Computed values

Calculations on ZrPt5Si in P4/mmm with r2SCAN yield a shear modulus of elasticity of 88 GPa and a Young's modulus of 235 GPa.
Calculations on Cu₂Nd₄O₇ in C2/m, No. 12 with HSE06 (remark: 4f levels left out) yield a calculated energy band gap of 3.21 eV.
With r2SCAN, we obtain for the Al₄W₁₁ (121̄) surface in P1̄, No. 2 a vacuum work function of 4.96 eV.
With r²SCAN+rVV10, we obtain for η-Pd₂Zr₄O (remark: the magnetic order is undecided) a magnetic moment per atom of 0.12 μB/atom.
Calculations on Ag2MoO4 in Fd-3m with r2SCAN yield an electron polaron level depth (E_CBM − ε_pol) of 1.27 eV and a stabilization energy due to electron self-trapping of 0.45 eV.
Calculations on Sb on Se's site in CuGaSeS in I212121 with the study of a defect (r²SCAN, against HSE06's band edges) yield an E_form (mid-gap Fermi level, growth conditions favoring the defect) of 1.27 eV.
Calculations on NbRuO₄ in C2/m, No. 12 with r2SCAN (remark: the magnetic order is undecided) yield a magnetic moment per atom of 0.00 μB/atom.
Calculations on the (10-11) surface of C40 TiSi2 in P6222 with r2SCAN (remark: on (10−11), next to Si) yield a dissociation barrier of adsorbed NH₃ (r2SCAN) of 1.21 eV, a r²SCAN barrier height Eb for dissociative chemisorption of gaseous NH₃ of 0.29 eV and a r2SCAN TS energy for NH₃ dissociation relative to the gas-phase molecule and clean surface of 0.295 eV.
With r²SCAN with independent particles and G0W0's gap, at long wavelengths, we obtain for Ba2In2O5 in Ima2 (gap: G0W0, wavelength: 589, thickness: 500) a n(0) (IPA) of 1.95 and an IPA birefringence Δn(0) in the static limit of 0.074.
Calculations on PtIr₂La₆ in P3̄1m, No. 162 with r2SCAN yield a magnetic moment per atom of 0.00 μB/atom.
Calculations on Zn₂SeO₅ in C2/c, No. 15 with r2SCAN yield a volume of 10.2 Å3/atom.
With r2SCAN, we obtain for GaNb₄GeC₂ in P6̄m2, No. 187 a volume of 14.4 Å3/atom.
Calculations on Y₅Si₂Te₂ in Cmce, No. 64 with r2SCAN yield a ρ of 5.39 g/cm³, a ΔE vs. competing phases of 45 meV per atom, an energy of cohesion of 4.98 eV per atom and a D(EF) of 0.60 per eV per atom.
Calculations on TiScTlO₄ in P4/nmm, No. 129 with r²SCAN+rVV10 yield a formation energy of -2.92 eV per atom.
Calculations on the As₂TeSe₆ (111̄) surface in C2/m, No. 12 with r²SCAN+D4 yield a surface energy σ of 0.20 J/m².
Calculations on Tl2TeS4 in C2/m with DD-r²SCANH with spin-orbit coupling yield a smallest vertical gap relative to the band gap Eg, both from DD-r2SCANH of 0.45 eV.
With r²SCAN+D4, we obtain for GeNbTe₆ in C2/m, No. 12 a magnetic moment per atom of 0.00 μB/atom.
Calculations on the AlGaNi (211) surface in F4̄3m, No. 216 (no spin) with PBEsol yield a surface energy σ of 1.48 J/m².
With r2SCAN, we obtain for Ru₂TaLu in Fm3̄m, No. 225 a formation energy of -0.54 eV per atom.
With HSE06 with spin-orbit coupling, we obtain for Bi₃GeS₆ in R3̄, No. 148 an Eg,dir − Eg (HSE06+SOC) of 0.14 eV and a HSE06 band gap reduction due to spin-orbit coupling of 0.00 eV.
Calculations on PZT 75/25 in P1, No. 1 with HSE06 yield a magnetic moment per atom of 0.00 μB/atom.
Calculations on the S interstitial (Sᵢ) in Pt₂Te in P6₃/mmc, No. 194 with r2SCAN yield a lattice volume expansion due to a single sulfur interstitial of 27.4 Å³ and a ΔM_tot of the cell on adding one S atom of 0.00 μ_B.
Calculations on Cr₃Ge in Pm3̄n, No. 223 with PBEsol yield a B0 of 253 GPa.
With r²SCAN, without spin-orbit coupling, over all directions, we obtain for Sn₃Ca₂O₈ in C2/m, No. 12 an electron effective mass m* of 0.38 m₀.